Simulation summary

| Compound | Symmetry | Functional | Result |
|---|---|---|---|
| tetragonal Ni₂Zr₃S₂ | #139 | r2SCAN | computed electronic band gap 0.00 eV |
| orthorhombic Nb₃Ba₂RbO₁₀ | #63 | evGW0 | computed electronic band gap 3.22 eV |
| tetragonal NdNaO₂ | #141 | r2SCAN | mean atomic volume 15.4 Å3/atom |
| trigonal Ge₅Sb₄I₁₀ | #164 | r2SCAN+rVV10 | ΔE_f -0.23 eV/atom |
| Ni3P4 | P21/c | PBE | ΔE_f -0.32 eV/atom |
| TlSnIrBr6 | R3 | vdW-DF-cx | ΔE_f -0.55 eV/atom |
| hexagonal Pt₃Ni₂EuH₃ | #183 | r2SCAN | mean atomic volume 12.2 Å3/atom |
| trigonal H₆O₂ThBr₆ | #150 | r2SCAN+rVV10 | ΔE_f -1.15 eV/atom |